Calculated properties

Task: estimate the N12 result for Cu2TlKCl4(100) surface (space group I222, orthorhombic) (film thickness 11.0 Å) (remark: doubtful: it includes the strain energy of another functional's geometry).
Answer: surface energy per unit area 0.06 J/m²

Q: What does LDA give for Au2MgCa (space group R-3m, rhombohedral) (remark: doubtful: it includes the strain energy of another functional's geometry)?
A: The formation energy from the elements is -0.67 eV/atom.